DFT results

compound; symmetry; theory; remark; E_f [eV/atom]
Ge2SnSe2Te2; C2/m; rev-vdW-DF2; -; -0.07
NiSc₂Mg; #123; AM05; doubtful: it includes the strain energy of another functional's geometry; -0.25